Simulation summary

When Ca8Pt2Au3 (Cmmm, orthorhombic) is calculated with r2SCAN meta-GGA, the color coordinate L* is 85, the CIE a* is 1, the b* is 12 and the C* (CIELAB color) is 12.